First-principles data

CsCoGe2O6 (P-31m), temperature: 300 | r2SCAN+U | average lattice thermal conductivity of the isotopically pure crystal at room temperature (BTE, r2SCAN+U) 14.25 W m⁻¹ K⁻¹ | Γ_4ph/Γ_total of heat-carrying phonons at room temperature (r2SCAN+U, BTE) 6.3 % | phonon mean free path at 50% cumulative lattice thermal conductivity at room temperature (BTE, r2SCAN+U) 30.8 nm